DFT results

LaNi₄Ga (space group Cmmm) by r²SCAN -> density ρ 8.43 g cm⁻³, energy of cohesion 4.64 eV per atom, electronic density of states at the Fermi level N(EF) 0.376 per eV per atom
Cs3BO3 (space group P63/m) by GGA-PBE -> density ρ 3.84 g cm⁻³, energy relative to competing phases 5 meV atom⁻¹, energy of cohesion 4.38 eV per atom
MnMoN2 (space group R3m) by r²SCAN -> density ρ 7.42 g cm⁻³, energy of cohesion 5.25 eV per atom
Hf₂Rh₃Si₂ (space group Pbam) by GGA-PBE -> density ρ 10.94 g cm⁻³, energy relative to competing phases -33 meV atom⁻¹, energy of cohesion 6.61 eV per atom, electronic density of states at the Fermi level N(EF) 0.40 per eV per atom